{"formula": "RbNaO", "sg": "P4/nmm", "xc": "r2SCAN+rVV10", "crystal density [g cm⁻³]": 3.96, "energy above the lowest-energy combination of other phases [meV per atom]": -17, "cohesion energy [eV per atom]": 2.87}